{"compound": "Cr4AlB6", "space_group": "Cmmm", "method": "r2SCAN", "net magnetic moment [μB/atom]": 0.25}
{"compound": "cubic Fr2RbPuCl6", "space_group": "Fm-3m, cubic", "method": "r2SCAN+rVV10", "net magnetic moment [μB/atom]": 0.50}
{"compound": "tetragonal Ca2MnZn3Ge4", "space_group": "P-4m2, tetragonal", "method": "r2SCAN", "net magnetic moment [μB/atom]": 0.00}
{"compound": "orthorhombic Rb2F3", "space_group": "Cmc21, orthorhombic", "method": "r2SCAN", "net magnetic moment [μB/atom]": 0.20}